First-principles data

Q: What does DFT-r2SCAN give for BiCoSc<sub>3</sub> [P2<sub>1</sub>/m]?
A: The elastic constant (C46) is 1.2 GPa.

Task: estimate the DFT-r2SCAN result for LaP<sub>7</sub> [P2<sub>1</sub>/c].
Answer: elastic constant (C11) 110 GPa, elastic constant (C12) 32.2 GPa, elastic constant (C13) 38.4 GPa, elastic constant (C22) 113 GPa, elastic constant (C23) 33.1 GPa and elastic constant (C33) 108 GPa

Task: estimate the r2SCAN+rVV10 result for Bi2Cu2ScO4S2 [I4/mmm].
Answer: elastic constant (C11) 183 GPa, elastic constant (C12) 98.7 GPa, elastic constant (C13) 40.8 GPa, elastic constant (C33) 109 GPa, elastic constant (C44) 35.0 GPa and elastic constant (C66) 88.1 GPa

Q: What does DFT-r2SCAN give for FeLaSi [P4/nmm]?
A: The elastic constant (C11) is 127 GPa, the elastic constant (C12) is 30.7 GPa, the elastic constant (C13) is 46.4 GPa, the elastic constant (C33) is 75.1 GPa, the elastic constant (C44) is 21.3 GPa and the elastic constant (C66) is 59.9 GPa.